First-principles data

PBEsol predicts that Co3RuSi4 in R3 (remark: doubtful) has a D(E) averaged from about 0.4 eV below to about 0.4 eV above EF of 0.514 states/eV per atom and a near-EF spin polarization of -23.18 %. LDA gives WMo2Si6 in C222 (remark: doubtful: it includes the strain energy of another functional's geometry) an E_form of -0.48 eV atom⁻¹.